First-principles data

Crystal & Case & Functional & Remark & Result \\
\hline
reaction Ni(CH2CHCH2)(Cp)* → Ni(Cp)* + CH2CHCH2* on Si-terminated NiSi2(111) precovered with 7.8 Cl per nm² & 1.15 nm² cell & harmonic transition-state theory on rev-vdW-DF2 & this method missed its lab check on clean surfaces' barriers; the surface itself rearranges; the layer rearranges into a higher form than its reference, and a lower one may exist; may be too fast, as any rise to the separated fragments isn't counted & log₁₀ of the forward rate constant kf (s⁻¹) at 200 °C -7.0; log₁₀ of the forward rate constant kf (s⁻¹) at 300 °C -3.6; log₁₀ of the forward rate constant kf (s⁻¹) at 400 °C -1.2; common logarithm of the reaction probability per surface collision from the gas phase at 300 °C, layer blocking not included -15.2 \\
surface reaction CHCHCHCC* + O* ⟶ CCHCHCC* + OH* on the Ir(100) slab & - & harmonic transition-state theory on RPBE//rev-vdW-DF2 & a lower minimum lies just before the saddle & log10 of the forward rate coefficient in s⁻¹ per surface site at 200 °C, for unit coverages of the reactants 7.7; log10 of the forward rate coefficient in s⁻¹ per surface site at 300 °C, for unit coverages of the reactants 8.6; log10 of the forward rate coefficient in s⁻¹ per surface site at 400 °C, for unit coverages of the reactants 9.2 \\